First-principles data

Task: estimate the r2SCAN+D3(BJ)-ATM result for a neutral Na vacancy (site 2 of 3) in Na3MoO3F3 (R3) (30-atom cell, from the pure elements).
Answer: formation energy 6.30 eV

Task: estimate the BEEF-vdW result for a neutral F interstitial in In8PAs6Sb (Pmm2) (32-atom cell, from the pure elements) (remark: doubtful: it includes the strain energy of another functional's geometry).
Answer: formation energy -2.18 eV

Task: estimate the DFT-r2SCAN result for a neutral Mg vacancy (12-fold site) in tetragonal Ga₂Ag₇Mg₃ (I4/mmm) (24-atom supercell, referenced to the pure elements).
Answer: formation energy 1.52 eV

Task: estimate the DFT-HSE06 result for a neutral Ti vacancy (site 2 of 4) in monoclinic Nb₃Ti₄ (P2₁/m) (niobium-rich, 28 atoms/cell) (remark: doubtful: it includes the strain energy of another functional's geometry).
Answer: formation energy 1.43 eV

Q: What does DFT-HSE06 give for a neutral N vacancy in a sheet of PdN₂O₆ (36-atom supercell, referenced to the pure elements)?
A: The formation energy is 2.10 eV.

Q: What does PET-OMAD-S (machine-learned potential) give for the neutral H interstitial in tetragonal Zn₂Pt₂Ba (I4/mmm) (25-atom supercell, referenced to the pure elements)?
A: The formation energy is -0.25 eV.

Q: What does DFT-PBEsol give for a neutral native N interstitial in monoclinic ordered In₀.₄Ga₀.₆N (Cm) (30-atom supercell, referenced to the pure elements) (remark: doubtful: it relaxed to a cell whose proportions differ from the given one's by over 8%)?
A: The formation energy is 3.40 eV.

Q: What does r2SCAN+rVV10 give for a neutral Al vacancy in hexagonal AlTi₄GeC₂ (P6̄m2) (32-atom supercell, referenced to the pure elements) (remark: doubtful: it includes the strain energy of another functional's geometry)?
A: The formation energy is 3.26 eV.